crystal & symmetry & case & functional & result \\
\hline
GeP$_2$Sr & I-42d, No. 122 & - & PBEsol & lowest optical-branch frequency at the BZ center (negative for an imaginary mode) 71.57 cm-1 \\
In$_2$N$_5$PSi$_2$Sr$_2$ & P1, No. 1 & - & MACE-MPA-0+D3(BJ) (machine-learned potential) & lowest optical-branch frequency at the BZ center (negative for an imaginary mode) 63.20 cm-1 \\
CoZnZr & Cmcm, No. 63 & -0.8% [001] uniaxial strain & MACE-MPA-0 (machine-learned potential) & lowest optical-branch frequency at the BZ center (negative for an imaginary mode) 116.2 cm-1 \\
rhombohedral AlAgRu4Mo2 & R-3m & -1.2% axial strain in the [0001] direction & PBEsol & lowest optical-branch frequency at the BZ center (negative for an imaginary mode) 115.0 cm-1 \\
Y3CoAl3Sn2 & P-62m & - & MACE-MPA-0 (machine-learned potential) & lowest optical-branch frequency at the BZ center (negative for an imaginary mode) 93.51 cm-1 \\
Br$_2$H$_5$N & Imm2, No. 44 & lattice parameters set to H$_5$NCl$_2$ values & vdW-DF3-opt1 & lowest optical-branch frequency at the BZ center (negative for an imaginary mode) 69.57 cm-1 \\
GaAl3P2Bi2 & R3m & -1.5% biaxial strain in the (0001) plane & SG4 & lowest optical-branch frequency at the BZ center (negative for an imaginary mode) 19.84 cm-1 \\
BaLu$_2$O$_3$ & P-3m1, No. 164 & - & HSEsol+SOC & lowest optical-branch frequency at the BZ center (negative for an imaginary mode) 73.23 cm-1 \\
AsInS$_3$ & Cmc2$_1$, No. 36 & - & rVV10 & lowest optical-branch frequency at the BZ center (negative for an imaginary mode) 25.86 cm-1 \\
Cd$_2$Fe$_3$Si & R-3m, No. 166 & (0001) biaxial strain, ε = +2.4% & PBEsol & lowest optical-branch frequency at the BZ center (negative for an imaginary mode) 117.0 cm-1 \\
RbScO2 & I-42d & at 3 GPa & r²SCAN+D3(BJ) & lowest optical-branch frequency at the BZ center (negative for an imaginary mode) 88.06 cm-1; mean high-frequency relative permittivity 3.152; directionally averaged long-wavelength refractive index 1.776; linear birefringence (e-ray index minus o-ray index) -0.054 \\
Ba5In & P4/mmm & +1.2% biaxial strain in the (100) plane & r2SCAN & lowest optical-branch frequency at the BZ center (negative for an imaginary mode) 19.21 cm-1 \\